Simulation summary

SrCa4O5 (I4/m) by AFQMC on cohesion (with the RPA's size correction) → cohesive energy by AFQMC 5.43 eV per atom, share of the cohesive energy that comes from correlation 34 %
CuAl2PN4 (Pmn21) by AFQMC on cohesion (with the RPA's size correction) → cohesive energy by AFQMC 5.22 eV per atom, share of the cohesive energy that comes from correlation 42 %
Ag3K3P2 (R-3m, no. 166) by AFQMC on cohesion (with the RPA's size correction) → cohesive energy by AFQMC 2.62 eV per atom, share of the cohesive energy that comes from correlation 60 %
GaAgTeI2 (Cm, no. 8) by AFQMC on cohesion (with the RPA's size correction) → cohesive energy by AFQMC 2.65 eV per atom, share of the cohesive energy that comes from correlation 49 %